Calculated properties

We ran HSE06 hybrid DFT on Hf2AlC MAX phase (P63/mmc) (remark: without LO-TO splitting) and found that its top zone-centre optical mode is 616 cm^-1.
When Al4B2N4AsP (Cm) is calculated with r2SCAN+D3(BJ)-ATM, the m_h* (harmonic average over directions) is 0.401 m₀.
When Y3PdZn2 (P4/mmm) is calculated with HSE06 hybrid DFT, the DOS within ~0.2 eV of E_F is 0.490 states/eV per atom.
When Cs2RbCrF6 (Fm-3m) is calculated with HSEsol, the net magnetic moment μ is 0.3 Bohr magnetons per atom.
We ran EAM (force field) on Ta8Ni3Pt (I4/m) and found that its B_0 is 168 GPa.
We ran HSE06+D3 on Ge2H4O2SSe (Pc) (under 1 GPa) and found that its computed smallest valence-to-conduction band gap at the same k-point is 3.772 eV and its m_h* (harmonic average over directions) is 1.000 m₀.
When Ta2Pb (I4/mmm) is calculated with PET-OMat-S (machine-learned potential), the lowest zone-centre optic mode frequency (negative when imaginary) is 113.6 cm^-1.
We ran PET-OMat-S (machine-learned potential) on Sc4Ag2MgAl (R-3m) and found that its atomic volume is 21 Å³/atom.
When DyCu2Pb2 (I4/mmm) is calculated with GGA-PBEsol, the ρ is 10.64 g/cc, the mean nearest-neighbor separation is 2.769 Å, the a is 4.362 Å, the length of lattice vector c is 11.54 Å and the ⟨d⟩ from the Pb site to its 5 NNs is 2.669 Å.
When VCrGaC (P-3m1) is calculated with OFR2 (remark: doubtful: it includes the strain energy of another functional's geometry), the enthalpy of formation is -0.4 eV atom⁻¹.
Experimentally, Bi2S3 (Pnma) has a smallest direct gap of 1.7 eV (electrodeposited film). When stibnite-type Bi2S3 (under 2 GPa) is calculated with B3PW91, the computed smallest valence-to-conduction band gap at the same k-point is 2.346 eV.
When Ge8SiC7 (P3m1) (under 1.5 GPa) is calculated with GFN1-xTB (tight binding), the DOS within ~0.4 eV of E_F is 0.247 states/eV per atom.
When V3WCN2 (Imm2) (biaxial ε_∥ = -2.4%, (010) plane) is calculated with GGA-PBEsol, the atomic volume is 9 Å³/atom.
We ran rev-vdW-DF2 on NdOI (P4/nmm) and found that its atomic volume is 25 Å³/atom.
We ran DFT-LDA on KZrS2 (R-3m) and found that its B_0 is 68 GPa.
We ran r2SCAN-L on CoPd5 (Cmmm) (under 2.5 GPa) and found that its net magnetic moment μ is 0.6 Bohr magnetons per atom.
We ran rVV10 on C18H24N2O4 (P-1) and found that its computed band gap is 1.0 eV.
We ran r2SCAN meta-GGA on Ag2Ni5 (I4/mmm) and found that its ρ is 9.701 g/cc, its mean nearest-neighbor separation is 2.482 Å, its a is 2.636 Å, its length of lattice vector c is 25.09 Å and its avg. 1NN shell distance (Ni site) is 2.568 Å.
We ran GGA-PBEsol on Zn4InPbSi2As8 (Amm2) (+1% axial strain in the [010] direction) and found that its DOS within ~0.4 eV of E_F is 0.308 states/eV per atom, its elastic strain energy is 0.303 meV/atom and its longitudinal stress in uniaxial tension (+) or compression (−) is 0.654 GPa.
When Rh2Al2Si (P-3m1) (in the Co2Al2Si lattice) is calculated with r2SCAN meta-GGA, the B_0 is 341 GPa.
We ran r2SCAN meta-GGA on LaSiBi2 (P4/mmm) and found that its atomic volume is 28 Å³/atom.
We ran HSE06 hybrid DFT on ZrSn2S3Se3 (R3) and found that its computed smallest valence-to-conduction band gap at the same k-point is 1.549 eV.
We ran HSE06 hybrid DFT on BaCo2Ge (P63/mmc) (under 3 GPa) and found that its computed band gap is 0.0 eV.
When MgAg2ZrSe4 (I-4) (+3.6% biaxial strain in the (001) plane) is calculated with DFT-LDA, the computed band gap is 1.5 eV.